Computed values

When an O atom (neighbours Zn at 1.96 Å (which has 4 O), Ga at 1.99 Å (3 O), Zn at 2.00 Å (4 O), Zn at 2.09 Å (4 O); 3.05 Å from the defect) at an O vacancy (charge 0; the missing O was bonded to 1 In, 1 Ga and 1 Zn; nearest metals Ga at 1.5 Å, Zn at 1.7 Å, In at 2.4 Å, Zn at 3.2 Å and In at 3.7 Å) in amorphous In-Ga-Zn-O (In:Ga:Zn = 5:1:6) (1 eV broadening, energy scale calibrated to ZnO's measured peak) is calculated with LAK with a full core hole on r2SCAN geometries (remark: such values missed their lab check; a learned potential made the glass), the E_onset (O K-edge, σ = 0.25 Mb) is 532.11 eV, the O K-edge XAS intensity-weighted average energy (IWAE, 528–548 eV) is 538.41 eV and the O K-edge NEXAFS peak energy (sole peak) is 536.3 eV. We ran r2SCAN with a full core hole on an O atom (neighbours Ga at 1.85 Å (which has 4 O), In at 2.11 Å (6 O), In at 2.20 Å (6 O)) in amorphous In-Ga oxide (In:Ga = 3:1) (defect-free, quenched sample 3, 1 eV broadening, energy scale calibrated to ZnO's measured peak) (remark: such values missed their lab check; a learned potential made the glass) and found that its E_onset (O K-edge, σ = 0.25 Mb) is 531.66 eV, its O K-edge XAS intensity-weighted average energy (IWAE, 528–548 eV) is 538.31 eV, its E_peak (O K-edge XAS, peak 1 of 3) is 533.5 eV, its E_peak (O K-edge XAS, 2nd of 3 peaks) is 535.6 eV and its O K-edge XAS peak energy E_peak (3rd of 3) is 539.4 eV. When a hydroxyl's O at interstitial H (charge +1) in amorphous In-Ga-Zn-O (In:Ga:Zn = 1:1:4) is calculated with r2SCAN with half a core hole (remark: such values missed their lab check; a learned potential made the glass; some sites include a lasting rearrangement of the glass), the onset energy E_onset of the O K absorption edge at 0.25 Mb (average of 15 site values, 1 eV broadening, calibrated against the measured ZnO peak) is 533.59 eV, the lowest O K-edge XAS onset energy among 15 sites (at a cross section of 0.25 Mb, broadened by 1 eV, aligned to the experimental ZnO peak) is 532.22 eV, the max E_onset of the O K edge (15 sites, σ_abs = 0.25 Mb, broadening 1 eV, aligned to exp. ZnO peak) is 534.30 eV, the 1σ spread in the O K-edge onset energy across 15 sites is 0.57 eV, the O K-edge absorption onset averaged over the 3 sites bonded to 1 Ga and 2 Zn (0.25 Mb threshold, 1 eV broadening, calibrated to the measured ZnO peak) is 534.05 eV and the O K-edge absorption onset averaged over the 4 sites bonded to 1 In and 2 Zn (0.25 Mb threshold, 1 eV broadening, calibrated to the measured ZnO peak) is 533.61 eV. We ran r2SCAN with a full core hole on an O atom (neighbours Ga at 1.83 Å (which has 4 O), Ga at 1.83 Å (4 O), Ga at 2.02 Å (6 O)) in amorphous Ga2O3 (a-Ga2O3) (defect-free, quenched sample 1, 1 eV broadening, energy scale calibrated to ZnO's measured peak) (remark: such values missed their lab check; a learned potential made the glass) and found that its E_onset (O K-edge, σ = 0.25 Mb) is 532.62 eV, its O K-edge XAS intensity-weighted average energy (IWAE, 528–548 eV) is 538.96 eV, its E_peak (O K-edge XAS, peak 1 of 4) is 534.5 eV, its E_peak (O K-edge XAS, 2nd of 4 peaks) is 536.8 eV, its O K-edge XAS peak energy E_peak (3rd of 4) is 539.5 eV and its X-ray absorption peak energy E_p (O K edge, 4th of 4 peaks) is 545.5 eV. We ran r2SCAN with a full core hole on an O atom (neighbours Zn at 1.86 Å (which has 4 O), Ga at 2.03 Å (6 O), Zn at 2.11 Å (5 O), In at 2.24 Å (6 O)) in amorphous InGaZnO4 (a-InGaZnO4) (defect-free, quenched sample 7, 1 eV broadening, energy scale calibrated to ZnO's measured peak) (remark: such values missed their lab check; a learned potential made the glass) and found that its E_onset (O K-edge, σ = 0.25 Mb) is 532.26 eV, its O K-edge XAS intensity-weighted average energy (IWAE, 528–548 eV) is 538.55 eV, its E_peak (O K-edge XAS, peak 1 of 2) is 534.9 eV and its E_peak (O K-edge XAS, 2nd of 2 peaks) is 537.6 eV. We ran r2SCAN with a full core hole on an O atom (neighbours In at 2.05 Å (which has 5 O), In at 2.09 Å (6 O), In at 2.09 Å (6 O)) in a-InGaO (In:Ga = 1:1) (defect-free, quenched sample 2, rearranged to a lower form, 1 eV broadening, energy scale calibrated to ZnO's measured peak) (remark: such values missed their lab check; a learned potential made the glass) and found that its E_onset (O K-edge, σ = 0.25 Mb) is 531.27 eV, its O K-edge XAS intensity-weighted average energy (IWAE, 528–548 eV) is 538.26 eV, its E_peak (O K-edge XAS, peak 1 of 3) is 533.1 eV, its E_peak (O K-edge XAS, 2nd of 3 peaks) is 537.2 eV and its O K-edge XAS peak energy E_peak (3rd of 3) is 539.9 eV. When an O atom (neighbours Ga at 1.88 Å (which has 5 O), Zn at 1.93 Å (4 O), In at 2.11 Å (6 O)) in amorphous In-Ga-Zn-O (In:Ga:Zn = 4:2:3) (defect-free, quenched sample 3, 1 eV broadening, energy scale calibrated to ZnO's measured peak) is calculated with r2SCAN with half a core hole (remark: such values missed their lab check; a learned potential made the glass), the E_onset (O K-edge, σ = 0.25 Mb) is 531.41 eV, the O K-edge XAS intensity-weighted average energy (IWAE, 528–548 eV) is 538.98 eV, the E_peak (O K-edge XAS, peak 1 of 3) is 533.4 eV, the E_peak (O K-edge XAS, 2nd of 3 peaks) is 539.7 eV and the O K-edge XAS peak energy E_peak (3rd of 3) is 542.9 eV. When an O atom (neighbours In at 2.08 Å (which has 5 O), In at 2.16 Å (6 O), In at 2.19 Å (5 O), In at 2.33 Å (6 O); 2.54 Å from the defect) at an O vacancy (charge 0; the missing O was bonded to 3 In and 1 Zn; nearest metals Zn at 1.6 Å, In at 2.0 Å, In at 2.2 Å, In at 2.4 Å and In at 3.6 Å) in amorphous In-Ga-Zn-O (In:Ga:Zn = 5:1:3) (1 eV broadening, energy scale calibrated to ZnO's measured peak) is calculated with LAK with a full core hole on r2SCAN geometries (remark: such values missed their lab check; a learned potential made the glass; it may ionize in a larger cell), the E_onset (O K-edge, σ = 0.25 Mb) is 531.22 eV, the O K-edge XAS intensity-weighted average energy (IWAE, 528–548 eV) is 538.47 eV, the E_peak (O K-edge XAS, peak 1 of 3) is 532.4 eV, the E_peak (O K-edge XAS, 2nd of 3 peaks) is 538.3 eV and the O K-edge XAS peak energy E_peak (3rd of 3) is 542.0 eV. We ran LAK with a full core hole on r2SCAN geometries on an O atom (of a hydroxyl; neighbours In at 2.07 Å (which has 5 O), In at 2.16 Å (6 O); H at 0.999 Å; 1.0 Å from the defect) at interstitial H (charge +1; as a hydroxyl; nearest metals In at 2.7 Å, In at 2.8 Å, In at 2.9 Å, In at 3.0 Å and In at 3.1 Å) in amorphous In-Ga-Zn-O (In:Ga:Zn = 4:1:1) (1 eV broadening, energy scale calibrated to ZnO's measured peak) (remark: such values missed their lab check; a learned potential made the glass; includes a lasting rearrangement of the glass) and found that its E_onset (O K-edge, σ = 0.25 Mb) is 533.30 eV, its O K-edge XAS intensity-weighted average energy (IWAE, 528–548 eV) is 539.34 eV, its E_peak (O K-edge XAS, peak 1 of 2) is 534.9 eV and its E_peak (O K-edge XAS, 2nd of 2 peaks) is 539.8 eV. We ran r2SCAN with half a core hole on an O atom (neighbours In at 2.08 Å (which has 5 O), In at 2.09 Å (6 O), In at 2.21 Å (5 O); 3.61 Å from the defect) at an O vacancy (charge 0; the missing O was bonded to 3 In; nearest metals In at 1.9 Å, In at 2.4 Å, In at 3.1 Å, In at 3.7 Å and In at 3.8 Å) in amorphous In2O3 (a-In2O3) (1 eV broadening, energy scale calibrated to ZnO's measured peak) (remark: such values missed their lab check; a learned potential made the glass; the structure isn't a minimum in HSE06; it may ionize in a larger cell; includes a lasting rearrangement of the glass) and found that its E_onset (O K-edge, σ = 0.25 Mb) is 531.05 eV, its O K-edge XAS intensity-weighted average energy (IWAE, 528–548 eV) is 538.24 eV, its E_peak (O K-edge XAS, peak 1 of 3) is 533.0 eV, its E_peak (O K-edge XAS, 2nd of 3 peaks) is 536.8 eV and its O K-edge XAS peak energy E_peak (3rd of 3) is 540.0 eV. When an O atom (of a hydroxyl; neighbours In at 2.17 Å (which has 6 O), In at 2.24 Å (6 O), In at 2.28 Å (6 O); H at 0.988 Å; 0.99 Å from the defect) at interstitial H (charge +1; as a hydroxyl; nearest metals In at 2.3 Å, Ga at 2.6 Å, In at 2.6 Å, In at 2.7 Å and Ga at 2.9 Å) in amorphous In-Ga-Zn oxide (In:Ga:Zn = 2:2:1) (1 eV broadening, energy scale calibrated to ZnO's measured peak) is calculated with r2SCAN with half a core hole (remark: such values missed their lab check; a learned potential made the glass), the E_onset (O K-edge, σ = 0.25 Mb) is 533.20 eV, the O K-edge XAS intensity-weighted average energy (IWAE, 528–548 eV) is 540.00 eV, the E_peak (O K-edge XAS, peak 1 of 3) is 535.3 eV, the E_peak (O K-edge XAS, 2nd of 3 peaks) is 540.2 eV and the O K-edge XAS peak energy E_peak (3rd of 3) is 541.9 eV. We ran LAK with a full core hole on r2SCAN geometries on an O atom (neighbours Ga at 1.96 Å (which has 4 O), In at 2.12 Å (5 O), Zn at 2.13 Å (4 O), In at 2.16 Å (5 O)) in amorphous In-Ga-Zn-O (In:Ga:Zn = 2:1:1) (defect-free, quenched sample 2, 1 eV broadening, energy scale calibrated to ZnO's measured peak) (remark: such values missed their lab check; a learned potential made the glass) and found that its E_onset (O K-edge, σ = 0.25 Mb) is 532.02 eV, its O K-edge XAS intensity-weighted average energy (IWAE, 528–548 eV) is 538.47 eV, its E_peak (O K-edge XAS, peak 1 of 3) is 534.3 eV, its E_peak (O K-edge XAS, 2nd of 3 peaks) is 536.7 eV and its O K-edge XAS peak energy E_peak (3rd of 3) is 544.2 eV. When an O atom (neighbours Zn at 2.02 Å (which has 5 O), In at 2.12 Å (5 O), In at 2.19 Å (6 O), In at 2.23 Å (6 O); 2.54 Å from the defect) at an O vacancy (charge 0; the missing O was bonded to 4 In; nearest metals In at 1.7 Å, In at 2.3 Å, In at 2.6 Å, In at 2.7 Å and Ga at 3.4 Å) in amorphous In-Ga-Zn oxide (In:Ga:Zn = 10:1:1) (1 eV broadening, energy scale calibrated to ZnO's measured peak) is calculated with LAK with a full core hole on r2SCAN geometries (remark: such values missed their lab check; a learned potential made the glass; it may ionize in a larger cell), the E_onset (O K-edge, σ = 0.25 Mb) is 531.31 eV, the O K-edge XAS intensity-weighted average energy (IWAE, 528–548 eV) is 538.40 eV, the E_peak (O K-edge XAS, peak 1 of 3) is 534.6 eV, the E_peak (O K-edge XAS, 2nd of 3 peaks) is 539.6 eV and the O K-edge XAS peak energy E_peak (3rd of 3) is 544.3 eV. We ran r2SCAN with a full core hole on an O atom (neighbours Zn at 1.86 Å (which has 4 O), Zn at 1.90 Å (4 O), Zn at 1.92 Å (4 O)) in amorphous In-Ga-Zn-O (In:Ga:Zn = 1:3:6) (defect-free, quenched sample 1, 1 eV broadening, energy scale calibrated to ZnO's measured peak) (remark: such values missed their lab check; a learned potential made the glass) and found that its E_onset (O K-edge, σ = 0.25 Mb) is 531.66 eV, its O K-edge XAS intensity-weighted average energy (IWAE, 528–548 eV) is 538.45 eV, its E_peak (O K-edge XAS, peak 1 of 3) is 534.4 eV, its E_peak (O K-edge XAS, 2nd of 3 peaks) is 536.9 eV and its O K-edge XAS peak energy E_peak (3rd of 3) is 542.7 eV. When an O atom (neighbours Zn at 2.10 Å (which has 6 O), In at 2.11 Å (6 O), In at 2.20 Å (5 O), In at 2.28 Å (6 O)) in amorphous In-Ga-Zn-O (In:Ga:Zn = 2:1:2) (defect-free, quenched sample 4, 1 eV broadening, energy scale calibrated to ZnO's measured peak) is calculated with LAK with a full core hole on r2SCAN geometries (remark: such values missed their lab check; a learned potential made the glass), the E_onset (O K-edge, σ = 0.25 Mb) is 531.18 eV, the O K-edge XAS intensity-weighted average energy (IWAE, 528–548 eV) is 538.19 eV, the E_peak (O K-edge XAS, peak 1 of 5) is 532.5 eV, the E_peak (O K-edge XAS, 2nd of 5 peaks) is 535.1 eV, the O K-edge XAS peak energy E_peak (3rd of 5) is 537.3 eV and the X-ray absorption peak energy E_p (O K edge, 4th of 5 peaks) is 539.3 eV. When a hydroxyl's O at interstitial H (charge +1) in a-InZnO (In:Zn = 1:1) is calculated with LAK with a full core hole on r2SCAN geometries (remark: such values missed their lab check; a learned potential made the glass; some sites aren't minima in HSE06; most sites include a lasting rearrangement of the glass), the onset energy E_onset of the O K absorption edge at 0.25 Mb (average of 15 site values, 1 eV broadening, calibrated against the measured ZnO peak) is 533.23 eV, the lowest O K-edge XAS onset energy among 15 sites (at a cross section of 0.25 Mb, broadened by 1 eV, aligned to the experimental ZnO peak) is 532.38 eV, the max E_onset of the O K edge (15 sites, σ_abs = 0.25 Mb, broadening 1 eV, aligned to exp. ZnO peak) is 533.94 eV, the 1σ spread in the O K-edge onset energy across 15 sites is 0.43 eV, the O K-edge absorption onset averaged over the 5 sites bonded to 2 In and 1 Zn (0.25 Mb threshold, 1 eV broadening, calibrated to the measured ZnO peak) is 533.14 eV and the mean O K-edge absorption onset over the 4 sites bonded to 3 In (cross-section threshold 0.25 Mb, 1 eV broadening, calibrated to the measured ZnO peak) is 532.98 eV. When an O atom (neighbours Zn at 1.98 Å (which has 4 O), In at 2.12 Å (5 O), In at 2.13 Å (5 O), In at 2.31 Å (6 O)) in a-InZnO (In:Zn = 1:3) (defect-free, quenched sample 2, 1 eV broadening, energy scale calibrated to ZnO's measured peak) is calculated with r2SCAN with a full core hole (remark: such values missed their lab check; a learned potential made the glass), the E_onset (O K-edge, σ = 0.25 Mb) is 531.61 eV, the O K-edge XAS intensity-weighted average energy (IWAE, 528–548 eV) is 538.65 eV, the E_peak (O K-edge XAS, peak 1 of 4) is 533.2 eV, the E_peak (O K-edge XAS, 2nd of 4 peaks) is 539.2 eV, the O K-edge XAS peak energy E_peak (3rd of 4) is 542.1 eV and the X-ray absorption peak energy E_p (O K edge, 4th of 4 peaks) is 546.1 eV. When an O atom (neighbours Zn at 1.99 Å (which has 4 O), In at 2.07 Å (5 O), In at 2.13 Å (6 O), Ga at 2.25 Å (5 O)) in amorphous In-Ga-Zn-O (In:Ga:Zn = 1:1:2) (defect-free, quenched sample 3, 1 eV broadening, energy scale calibrated to ZnO's measured peak) is calculated with LAK with a full core hole on r2SCAN geometries (remark: such values missed their lab check; a learned potential made the glass), the E_onset (O K-edge, σ = 0.25 Mb) is 531.74 eV, the O K-edge XAS intensity-weighted average energy (IWAE, 528–548 eV) is 538.50 eV, the E_peak (O K-edge XAS, peak 1 of 2) is 533.5 eV and the E_peak (O K-edge XAS, 2nd of 2 peaks) is 540.0 eV. When an O atom (neighbours In at 2.06 Å (which has 5 O), In at 2.08 Å (6 O), In at 2.10 Å (6 O)) in amorphous In-Ga-Zn oxide (In:Ga:Zn = 3:1:2) (defect-free, quenched sample 4, rearranged to a lower form, 1 eV broadening, energy scale calibrated to ZnO's measured peak) is calculated with LAK with a full core hole on r2SCAN geometries (remark: such values missed their lab check; a learned potential made the glass), the E_onset (O K-edge, σ = 0.25 Mb) is 531.06 eV, the O K-edge XAS intensity-weighted average energy (IWAE, 528–548 eV) is 538.33 eV, the E_peak (O K-edge XAS, peak 1 of 3) is 533.3 eV, the E_peak (O K-edge XAS, 2nd of 3 peaks) is 537.2 eV and the O K-edge XAS peak energy E_peak (3rd of 3) is 546.6 eV. We ran r2SCAN with a full core hole on an O atom (neighbours Ga at 1.84 Å (which has 4 O), Ga at 1.86 Å (4 O), Zn at 1.89 Å (4 O); 2.48 Å from the defect) at an O vacancy (charge +2; the missing O was bonded to 3 Ga; nearest metals Ga at 2.5 Å, Ga at 2.7 Å, Ga at 3.3 Å, Zn at 3.3 Å and Zn at 3.4 Å) in amorphous In-Ga-Zn-O (In:Ga:Zn = 1:2:1) (1 eV broadening, energy scale calibrated to ZnO's measured peak) (remark: such values missed their lab check; a learned potential made the glass; includes a lasting rearrangement of the glass) and found that its E_onset (O K-edge, σ = 0.25 Mb) is 532.93 eV, its O K-edge XAS intensity-weighted average energy (IWAE, 528–548 eV) is 538.86 eV, its E_peak (O K-edge XAS, peak 1 of 2) is 535.4 eV and its E_peak (O K-edge XAS, 2nd of 2 peaks) is 538.3 eV. When a random O atom in amorphous In-Ga-Zn-O (In:Ga:Zn = 1:3:2) (defect-free) is calculated with r2SCAN with half a core hole (remark: such values missed their lab check; a learned potential made the glass), the O K-edge absorption onset averaged over the 3 sites bonded to 2 In and 1 Ga (0.25 Mb threshold, 1 eV broadening, calibrated to the measured ZnO peak) is 531.37 eV, the ⟨E_onset⟩ of the O K edge (mean of 3 sites coordinated to 1 In + 1 Ga + 1 Zn, σ_abs = 0.25 Mb, broadening 1 eV, aligned to exp. ZnO peak) is 531.85 eV, the centroid of the O K-edge X-ray absorption spectrum between 528 and 548 eV, broadened by 1 eV, aligned to the experimental peak of ZnO and averaged over 32 sites is 539.02 eV, the min E_centroid across 32 sites for O K-edge XAS (528–548 eV, 1 eV broadening, calibrated on the measured ZnO peak) is 538.43 eV, the highest O K-edge XAS centroid among 32 sites (528–548 eV window, 1 eV broadening, aligned to the experimental peak of ZnO) is 539.71 eV and the site-to-site variation (1σ) in the O K-edge XAS centroid energy across 32 sites is 0.32 eV.